rutile stannic oxide [P4₂/mnm], cobalt on the tin site, charge +1, spin 1, about C2v symmetry, nucleus: Sn with 6 O at 2.04 to 2.13 Å, 3.58 Å from the atom with the most spin, mean of 2 alike by DD-PBE0 on HSE06 geometries (remark: the ground state is unsure; the isotropic part lacks core polarization) → isotropic ¹¹⁹Sn hyperfine coupling constant A_iso -7.32 MHz, anisotropic ¹¹⁹Sn hyperfine coupling constant b (A∥ = a + 2b) 0.67 MHz